Formula	Symmetry	Case	Functional	Remark	Result
Al1 As7 Ga5 In1	R3m	-	DFT (PBEsol)	without LO-TO splitting	top zone-centre optical mode 371 cm⁻¹
Bi1 Nb1 O6 Pb2	C2/m	-	DFT (PBEsol)	-	CBM effective mass 0.44 mₑ
Ag2 O2 Zn1	Ibam	-	LAK	-	computed minimum direct band gap 0.833 eV
chalcopyrite ZnSiN₂	-	-	PET-MAD-S 1.6 (machine-learned potential)	without LO-TO splitting	top zone-centre optical mode 877 cm⁻¹
In2AlGaSe4	P1	-	SevenNet-0 (machine-learned potential)	-	isotropic shear modulus μ (Hill approximation) 7.28 GPa; VRH Young's modulus 18.62 GPa; highest zone-center phonon frequency of the computed cell 348.8 cm⁻¹; ν_VRH 0.278; polycrystalline longitudinal sound velocity 2.272 km s⁻¹; transverse wave speed c_T in a polycrystalline solid 1.259 km s⁻¹
B3 Ca5 F1 O9	Cm	uniaxial strain ε = +1.5% along [010]	r2SCAN+D3(BJ)	-	computed band gap E_g 4.90 eV
ordered Zn₀.₅Cd₀.₅S₀.₅Se₀.₅	Cm	under biaxial strain of +1% in the (001) plane	DFT (r2SCAN)	without LO-TO splitting	top zone-centre optical mode 295 cm⁻¹
CaO2	Immm	at 10 GPa	GLLB-SC	-	computed band gap E_g 4.31 eV
ordered Ga₀.₂Al₀.₈As	Imm2	-	DFT (PBEsol)	-	lowest optical phonon frequency at Γ (imaginary shown as negative) 66.71 cm⁻¹; average high-frequency dielectric constant 10.19; mean κ_lat (T = 300 K) 37.99 W/m-K; orientation-averaged phonon thermal conductivity at 300 K for isotopically pure material 38.23 W/m-K; directionally averaged long-wavelength refractive index 3.193
ordered InPSTe₂.₅Se₀.₅	P1	uniaxial strain ε = +0.5% along [010]	DFT (PBEsol)	-	average volume per atom 30.4 Å3/atom
Co1 Mn2 Ni1	P4/mmm	-	DFT (PBEsol)	not the ground state	N(E) within ~0.2 eV of E_F 1.374 states/eV per atom; ⟨v_F⟩ 2.554 10⁵ m/s; spin polarization near the Fermi level 44.21 %; isotropic shear modulus μ (Hill approximation) 153.3 GPa; VRH Young's modulus 408.0 GPa; C11 619.4 GPa
AlB2-type TaB2	P6/mmm	-1.2% biaxial strain in the (10-10) plane	DFT (PBEsol)	-	N(E) within ~0.2 eV of E_F 0.324 states/eV per atom; ⟨v_F⟩ 8.891 10⁵ m/s; E_strained − E_unstrained 5.491 meV/atom; average in-plane stress (tensile positive) -8.394 GPa